Au3 Ba2 Ga4 Ge1 [P-4m2], neutral antisite Ge on the Au sublattice (4-fold site), supercell of 30 atoms; PBEsol; density of states within about 0.4 eV of the Fermi level 0.458 states/eV per atom
Sr2Cu [I4/mmm]; LDA; density of states within about 0.2 eV of the Fermi level 1.046 states/eV per atom; mean Fermi velocity 3.769 10⁵ m/s
Ge1 Hf1 Ni1 [F-43m]; r2SCAN; hole mass (harmonic mean over directions) 0.480 m_e
Ir1 W1 (1 1 0) surface [P4/mmm], t_film = 5.8 Å; r²SCAN+SOC; surface energy 3.71 J/m2
Cr4 Cu1 S8 Zn1 [I-4m2], neutral antisite Cu on the Cr sublattice, supercell of 28 atoms; PBEsol; mean outward shift of the defect site's first shell of neighbours 0.039 Å; largest shift of a host atom 0.078 Å
Al1 Hf1 Rh4 Zn2 [P4/mmm], substitutional Ag on the Rh site, 1/16 substitution; HSE06; substitution energy 2.08 eV
As2 B1 K3 [C2/c], substitutional S on the As site, 1/8 substitution; HSE06; calculated widest gap near the Fermi level 1.008 eV; calculated gap between filled and empty levels 0.728 eV; net spin moment of the cell 1 μB; largest spin moment on one atom 0.206 μB
Au1 Mo1 V2 [P4/mmm], neutral vanadium vacancy, 32-atom simulation cell, with respect to the elemental phases; mBEEF (remark: doubtful: it includes the strain energy of another functional's geometry); formation energy 2.15 eV
In1 Sn3 (11-20) surface [P-6m2], t_film = 6.6 Å; PBEsol; mean distance to the nearest neighbour 3.074 Å; distance between the film's outermost nuclei 4.783 Å; shortest distance between two atoms 3.045 Å
As1 S1 Th1 [P4/nmm]; PBEsol; density of states within about 0.2 eV of the Fermi level 0.353 states/eV per atom
AgCuAu2Sn2 [Immm]; PET-OMat-S (machine-learned potential); shear modulus (Hill average) 23.11 GPa; Young's modulus (Hill average) 63.40 GPa; Poisson's ratio (Hill average) 0.372; longitudinal speed of sound in a polycrystal 3.182 km/s; transverse speed of sound in a polycrystal 1.436 km/s; elastic Debye temperature 178.1 K
Co2 Cu1 Ru3 (0 1 0) surface [Amm2], t_film = 7.9 Å; PBEsol; mean distance to the nearest neighbour 2.458 Å; distance between the film's outermost nuclei 6.492 Å; shortest distance between two atoms 2.381 Å
Y₂Si₂O₇ (YPS) [P4₃2₁2]; TM; hole mass (harmonic mean over directions) 3.507 m_e
WZ indium monophosphide, substitutional As on the P site, 1/18 substitution; r2SCAN; substitution energy 0.01 eV
V3Cu [Cmmm]; vdW-DF-C09; density of states within about 0.2 eV of the Fermi level 0.927 states/eV per atom; mean Fermi velocity 3.242 10⁵ m/s
Ir1 Ru3 (11-20) surface [P-6m2], t_film = 6.7 Å; PET-OMat-S (machine-learned potential); surface energy 3.21 J/m2
NbW3S3Se5 [Cm]; HSE06+D3(BJ); density of states within about 0.4 eV of the Fermi level 0.223 states/eV per atom
Al4GaN3As2 [P1]; PBEsol; calculated band gap 1.03 eV
As4 Cd2 Ge1 Sn1 [I-42m]; PBEsol; density of states within about 0.2 eV of the Fermi level 0.110 states/eV per atom; shear modulus (Hill average) 23.44 GPa; Young's modulus (Hill average) 61.88 GPa; elastic constant C11 76.26 GPa; elastic constant C12 46.43 GPa; elastic constant C13 47.09 GPa
Ag3 Cu1 Pt6 W2 [I4mm]; PBEsol; reflectance at 589 nm 59.28 %; refractive index at 589 nm 3.175; extinction coefficient at 589 nm 3.710; refractive index at 193 nm 1.463; extinction coefficient at 193 nm 1.848
Au1 Ba2 [Fd-3m]; v2-sregTM; density of states within about 0.4 eV of the Fermi level 0.959 states/eV per atom
Au2 Nb5 Zr1 [P-4m2]; optB88-vdW; calculated band gap 0.00 eV
ordered Sn₀.₅Ge₀.₄₃₇₅Si₀.₀₆₂₅ [P1], substitutional Pb on the Sn site (site 3 of 8), 1/16 substitution; r2SCAN; substitution energy 0.44 eV
C2 Hf2 N1 Zr1 (10-10) surface [P-3m1], t_film = 5.6 Å; r²SCAN+SOC (remark: doubtful: it includes the strain energy of another functional's geometry); surface energy 3.92 J/m2